## w-GaN, (0001) film at +3% biaxial strain, uniform polarization reversal through the layered hexagonal structure
LDA results
remark: the same calculation in r2SCAN+rVV10 missed its lab check; real films switch at far lower fields
theoretical intrinsic coercivity from the steepest slope of the polarization-reversal path, forward: 35.1 MV/cm
intrinsic coercive field from the maximum slope of the switching path, backward: 35.0 MV/cm

## gas-phase reaction GeMe3(CH2tBu) → GeMe3 + CH2tBu
PBE0-D3(BJ) results
Ge-C bond length to the leaving ligand in the reactant: 1.969 angstrom
total Wiberg-Mayer bond index to the leaving ligand: 0.89
relaxed force constant of the breaking bond: 239 N/m
q_Bader(LG), reactant (LG = leaving group): -0.38 e
De to unrelaxed fragments: 362 kJ mol⁻¹

## AlN(0001) surface with three quarters of its outermost Al atoms capped by NH2 and the remainder by NH3, etch step *Al + *NH2 + HF(g) + NH3(g) → *Al-F + NH3(g) + NH3(g) (HF turning NH2 into NH3, with NH3 as the proton's relay), 1.00 nm² cell
r2SCAN+rVV10 results
remark: not checked against measurements; the polar slab has an unscreened field
Ea (from the adsorbed state): 1.44 eV
E(TS) − E(separated reactants): 0.29 eV
reverse barrier height (from an intermediate state): 0.37 eV

## gaseous InHFCl, name: chlorofluorohydridoindium
ωB97X-D3(BJ) results
In partial atomic charge (Hirshfeld): 0.70 e
H partial atomic charge (Hirshfeld): -0.08 e
F partial atomic charge (Hirshfeld): -0.37 e
Cl partial atomic charge (Hirshfeld): -0.25 e

## elementary step CH3CCH2* + * → CH2CCH2* + H* on NiSi2(111) with Si termination
RPBE//rev-vdW-DF2 results
intrinsic activation energy of the surface step, from the adsorbed reactant: 1.17 eV

## rutile tin(IV) oxide, C at the O position (C(O)), charge +4, C relaxed off the site, like an interstitial beside a vacancy, no free-carrier scattering, 1e20 defects/cm³
HSE06 (partly with r2SCAN force constants) + T-matrix and Boltzmann transport results
remark: the same calculation in r2SCAN missed its lab check on dopants that give free carriers; the defect's scattering is probably a little low; rough, as a distortion around the defect is nearly unstable
average defect scattering rate of 1.5 THz phonons from the force-constant difference alone: 36 ns⁻¹
average defect scattering rate of 2 THz phonons from the force-constant difference alone: 220 ns⁻¹
average defect scattering rate of 3 THz phonons from the force-constant difference alone: 230 ns⁻¹
average defect scattering rate of 4 THz phonons from the force-constant difference alone: 170 ns⁻¹
average defect scattering rate of 6 THz phonons from the force-constant difference alone: 200 ns⁻¹
average defect scattering rate of 8 THz phonons from the force-constant difference alone: 190 ns⁻¹

## HfO2 glass, reaction Hf-O + H2O → Hf-OH + H-O of one molecule with one Hf-O bond, at one 2.48 Å bond picked as typical, with the attacked Hf bonded to 7 O, and the leaving O to 3 Hf at angles of 96° and 138° to the bond, at the transition state
r2SCAN+rVV10 results
remark: a learned potential made the glass; other bonds change too
partial charge of the attacked hafnium from Bader analysis: 2.60 e
net Bader charge on the departing O: -1.36 e
Bader charge of the molecule-derived O: -1.34 e
transferred-H Bader charge: 0.63 e

## tetragonal (P42/nmc) ZrO2 with Sr on 3.12% of the cation sites and compensating vacancies on 1.56% of the O sites, clamped to the polar phase's (001) plane at -3% biaxial strain, in its own lowest orientation, one quasi-random Zr31SrO63 cell
r2SCAN+rVV10 results
remark: not checked against measurements
direction-averaged optical permittivity: 5.04